Calculated properties

Compound  Space group  Functional  Static dielectric constant κ
Zn3Al2Se6  R3  DFT-r2SCAN  8.8